r²SCAN+rVV10 + harmonic transition-state theory on rescaled rev-vdW-DF2 geometries and vibrations run on inward N diffusion at Mo(100), 5.0 nitrogen adatoms per square nanometer (4 per cell), all left on the surface but the most weakly bound, which moves from its best surface site to its best buried site no deeper than 2.15 Å (remark: not checked against measurements) finished: rate constant at 200 °C expressed as log₁₀(k/s⁻¹) = -15.3, rate constant at 300 °C expressed as log₁₀(k/s⁻¹) = -10.4, rate constant at 400 °C expressed as log₁₀(k/s⁻¹) = -7.0
RPBE run on C diffusion along the (11-22)[1-100] symmetric tilt grain boundary in hcp Ru (remark: the same calculation in r2SCAN missed its lab check) finished: activation enthalpy of diffusion in the [1-100] direction, including any defect formation enthalpy = 1.74 eV, activation enthalpy of diffusion in the [11-2-3] direction, including any defect formation enthalpy = 1.49 eV, activation energy difference relative to bulk diffusion, along the easiest direction = 0.09 eV, activation energy of the triple product sδD_gb minus that of bulk diffusion (easiest direction) = -0.69 eV
LAK with a full core hole on r²SCAN geometries run on amorphous In-Zn oxide (In:Zn = 5:1), O atom (neighbours Zn at 2.07 Å (which has 4 O), In at 2.16 Å (5 O), In at 2.19 Å (6 O), In at 2.33 Å (6 O)), defect-free, quenched sample 3, 1 eV broadening, energy scale calibrated to ZnO's measured peak (remark: such values missed their lab check; a learned potential made the glass) finished: rising-edge energy at 0.25 Mb in the O K-edge absorption spectrum = 531.69 eV, centre of gravity of the oxygen K-edge X-ray absorption spectrum over 528–548 eV = 538.00 eV, 1st peak energy in O K-XANES (of 3 peaks) = 533.2 eV, energy position of oxygen K-edge XANES peak 2 of 3 = 534.6 eV, O K-edge XAS peak energy E_peak (3rd of 3) = 538.8 eV
HSE06 on r²SCAN geometries run on Mn atom dissolved interstitially in amorphous HfO2, EF = Eg/2 above the VBM (remark: not checked against measurements; a learned potential made the glass) finished: charge state with the lowest formation energy = 2 e
DD-PBE0 on HSE06 geometries run on AlN (aluminium nitride), magnesium-hafnium pair (Mg_Al–Hf_Al), charge -1, spin 1/2, about Cs symmetry, nucleus: Al with 4 N at 1.89 to 1.93 Å, 2.98 Å from the atom with the most spin, mean of 2 alike finished: ²⁷Al CQ = -1.50 MHz, integrated spin magnetization in the atom's Voronoi volume = 0.123 electrons
PBEsol run on Si(100)-(2×1), with one NH2 and one H on each dimer, and every NH2 on the same side of the row, band of the rock of CH2 bonded to C and N (mixed with the rock of CH3 bonded to C; one mode per cell) at the reacting site after the step N-H* + Hf(NEtMe)4 → N-Hf(NEtMe)3* + HNEtMe, 1.2 nm² cell (remark: not checked against measurements; the product may have lower forms) finished: IR intensity per cell with the field normal to the surface = 0.0 km/mol
rev-vdW-DF2 run on SiH3CH3 on the Ni-terminated (100) surface of δ-Ni2Si (axes b < a < c) bearing 2.9 CH2CHCH2 species per nm², slab cell with a surface area of 1.05 nm² (remark: this method missed its lab check on clean surfaces; the layer rearranges into a higher form than its reference, and a lower one may exist; it may split as it lands) finished: ΔΔE_ads vs. clean surface (positive = weaker binding) = 0.52 eV
r²SCAN-D4/SMD//B3LYP-D4 with 12 explicit outer waters run on binding of C3H2O4²⁻ to [Al(C3H2O4)2(H2O)2]⁻ in water to give [Al(C3H2O4)3]³⁻ and 2 H2O, ligand, in any protonation state: malonate (remark: the same calculation in ωB97M-V/SMD missed its lab check; the method's mean absolute error on like measurements is 2.9 log units) finished: binding constant expressed as log10 K at 25 °C = -3.6
rev-vdW-DF2 run on clean (10-10) facet of GaN, ordered monolayer of the carboxylic acid C13H26O2 (R-COOH → RCOO* + H*, R = dodecyl, H* on a surface anion), surface density 2.43 molecules per nm², 2 in each cell (remark: not checked against measurements) finished: grafting energy per molecule from the vapour onto the ungrafted surface (favourable when negative) = -4.24 eV, area-normalized reaction energy with respect to the uncoated substrate and the vapor (negative values favorable) = -10.3 eV/nm²
transition-state theory on RPBE//r²SCAN+rVV10 run on β-Si3N4(0001) with a mixed termination of 6.0 NH2 nm⁻² and 6.0 NH nm⁻², etch step (*N)TiF3 + HCl(g) → *NH + TiClF3(g) (HCl breaking the last Ti-N back bond; once the site has reacted with 2 HF; Ti in place of the reacting Si atom; the site also has a dative bond to *NH; the site also has a dative bond to *NH2), A_cell = 1.50 nm² (remark: r2SCAN+rVV10 missed its lab check on barriers; a higher saddle may lie on the way; a lower path may exist; a proton is already shared or passed in the adsorbed state; the reference surface relaxed to a lower form) finished: log10 of the forward rate constant (s⁻¹) at 25 °C, starting from the adsorbed reactant = -48.5, log10 of the forward rate constant (s⁻¹) at 250 °C, starting from the adsorbed reactant = -21.9, log10 of the forward rate constant (s⁻¹) at 600 °C, starting from the adsorbed reactant = -7.7
r²SCAN run on amorphous InGaZnO_x (In/Ga/Zn molar ratio 1/1/4), Ga atom (bonded to 4 O; 3.24 Å from the defect) at an O vacancy holding two H (charge 0; as two H on metals; the missing O was bonded to 1 In, 1 Ga and 2 Zn; nearest metals Ga at 1.8 Å, Zn at 2.1 Å, In at 2.4 Å, Zn at 2.6 Å and Ga at 3.3 Å) (remark: such values missed their lab check; a learned potential made the glass) finished: ⁷¹Ga C_Q = -13.4 MHz, EFG asymmetry parameter η = 0.68
PBEsol on r²SCAN geometries run on orthorhombic RhSi (rhodium monosilicide) (space group Pnma, No. 62), ruthenium hopping between interstitial positions, short axis b, intermediate axis a, long axis c (remark: not checked against measurements) finished: energy barrier for migration parallel to [010] = 1.32 eV, activation energy for migration within the (001) plane = 2.58 eV, migration barrier in all three dimensions = 2.62 eV, solution energy at the highest saddle point, relative to bulk Ru = 4.51 eV, E_int − E_min, with E_int for the true interstitial and E_min for the lowest-energy form, on a host site = 0.36 eV, migration barrier for purely interstitial diffusion, without occupying a host lattice site = 2.01 eV